optPBE-vdW gives UTi₂ (Fd-3m) (remark: doubtful: it includes the strain energy of another functional's geometry) a formation energy from the elements of 0.31 eV/atom. DFT-HSE06 gives Ba₂LaBiO₆ (R-3) a formation energy from the elements of -2.46 eV/atom. DFT (LDA) predicts that Ga₆AlAsSb₆ (Imm2) (remark: doubtful: it includes the strain energy of another functional's geometry) has a formation energy from the elements of -0.18 eV/atom. DFT-HSE06 predicts that Sn₄Hg₂S₃Te₃ (Pm) (remark: doubtful: it includes the strain energy of another functional's geometry) has a formation energy from the elements of -0.25 eV/atom. GAM predicts that ZrNb₂MoS₈ (Imm2) (remark: doubtful: it includes the strain energy of another functional's geometry) has a formation energy from the elements of -0.59 eV/atom. PET-MAD-S 1.6 (machine-learned potential) gives BeMgGe₂As₄ (I-42m) a formation energy from the elements of -0.25 eV/atom. DFT-HSE06 gives AcLaTl2Te3Se (C2/m) (Cm order with 42% unlike pairs) a formation energy from the elements of -1.40 eV/atom. DFT-HSE06 gives MnPt₅ (Amm2) (remark: doubtful: it includes the strain energy of another functional's geometry) a formation energy from the elements of -0.30 eV/atom. AM05 predicts that AuAgCl6 (P312) (remark: doubtful: it includes the strain energy of another functional's geometry) has a formation energy from the elements of -0.13 eV/atom. DFT-PBEsol predicts that FeRh₄AuGa₂ (P4/mmm) has a formation energy from the elements of -0.32 eV/atom. DFT-r2SCAN gives NiPd₅Si₃ (I-4m2) a formation energy from the elements of -0.57 eV/atom. optB88-vdW gives ordered Hf₀.₂₅Zr₀.₇₅P (P-6m2) (remark: doubtful: it includes the strain energy of another functional's geometry) a formation energy from the elements of -1.43 eV/atom. DFT-r2SCAN gives Ni₂Co₅Cu (Cmmm) a formation energy from the elements of 0.04 eV/atom. SevenNet-l3i5 (machine-learned potential) gives Mg₂Hg₂STe₃ (R3m) a formation energy from the elements of -0.53 eV/atom. DFT-r2SCAN gives LuSiO (R-3m) a formation energy from the elements of -2.35 eV/atom. DFT-r2SCAN gives Hf3Si2N (P-3m1) (remark: doubtful: it relaxed to a cell whose proportions differ from the given one's by over 8%) a formation energy from the elements of -0.81 eV/atom. PET-OMat-S (machine-learned potential) predicts that Ru₄Ag₂CuNi₅ (Cm) (Cm order with 44% unlike pairs) has a formation energy from the elements of 0.40 eV/atom. DFT-r2SCAN gives zircon-type ZrSiO₄ a formation energy from the elements of -3.47 eV/atom. As measured, it has a formation enthalpy of -2033.4 kJ/mol, or -3.5125 eV/atom (zircon, 298 K). BEEF-vdW gives Re₅S₂Se₄Te₄ (P3m1) (remark: doubtful: it includes the strain energy of another functional's geometry) a formation energy from the elements of 0.12 eV/atom. mBEEF gives FeAg₃C₆N₆ (P-31m) (remark: doubtful: it includes the strain energy of another functional's geometry) a formation energy from the elements of 0.33 eV/atom. DFT-HSE06 predicts that MgLaNi₂In₂ (P-3m1) (remark: doubtful: it includes the strain energy of another functional's geometry) has a formation energy from the elements of -0.35 eV/atom. mBEEF gives V3ReS6Se2 (Imm2) (remark: doubtful: it includes the strain energy of another functional's geometry) a formation energy from the elements of -0.75 eV/atom. DFT-HSE06 gives PbHg₄SeTe₄ (Imm2) a formation energy from the elements of -0.28 eV/atom. DFT-PBEsol predicts that In₂AlAs₃ (Cm) has a formation energy from the elements of -0.25 eV/atom. WC predicts that RuSi2 (P4/mmm) (remark: doubtful: it includes the strain energy of another functional's geometry) has a formation energy from the elements of -0.46 eV/atom. In experiments on RuSi2 (phase not stated), the formation enthalpy is -16 kcal/mol (298 K). DFT-r2SCAN gives UCu₂Si₂ (P4/nmm) (remark: doubtful: it includes the strain energy of another functional's geometry) a formation energy from the elements of -0.35 eV/atom. AM05 predicts that Ti₂Fe₂Rh₂SiAl (P-4m2) (remark: doubtful: it includes the strain energy of another functional's geometry) has a formation energy from the elements of -0.80 eV/atom. DFT-PBEsol gives AuPbBi (Fddd) a formation energy from the elements of -0.05 eV/atom. DFT-PBEsol predicts that Ca₂Rh₃P (R-3m) has a formation energy from the elements of -0.73 eV/atom. DFT-PBEsol gives Na₂NiH₄ (I4/mmm) a formation energy from the elements of -0.22 eV/atom. DFT-PBEsol gives W₃Si₄ (I4/mmm) a formation energy from the elements of -0.39 eV/atom. SOGGA predicts that BaCa₂Ag₃O₆ (C2/m) has a formation energy from the elements of -1.49 eV/atom.